DFT results

Fe6 adsorbed on single-layer 1T-HfS$_{2}$, lowest heaped or upright form; r2SCAN+rVV10; shortest Fe-Fe distance in the cluster: 2.37 Å; nearest-neighbour distance to surface S: 2.13 Å; net atomic charge summed over the cluster, Bader method: 2.19 e; net Hirshfeld spin moment of the cluster: 16.0 μB; cluster/support interaction energy with the isolated cluster kept at its adsorbed geometry (positive for attraction): 8.16 eV
3-atom iron nucleus on the surface of monolayer MoTe$_{2}$, lowest heaped or upright form; r2SCAN+rVV10 (remark: an atom lies within the surface); shortest Fe-Fe distance in the cluster: 2.12 Å; nearest-neighbour distance to surface Mo: 2.35 Å; net atomic charge summed over the cluster, Bader method: 0.43 e; net Hirshfeld spin moment of the cluster: 7.1 μB; cluster/support interaction energy with the isolated cluster kept at its adsorbed geometry (positive for attraction): 4.53 eV
a 6-atom Fe cluster on Pt(111), lowest flat-lying form; r2SCAN+rVV10 (remark: includes a change of the slab's own moment); shortest Fe-Fe distance in the cluster: 2.46 Å; nearest-neighbour distance to surface Pt: 2.41 Å; net atomic charge summed over the cluster, Bader method: 3.06 e; net Hirshfeld spin moment of the cluster: 20.8 μB; cluster/support interaction energy with the isolated cluster kept at its adsorbed geometry (positive for attraction): 18.08 eV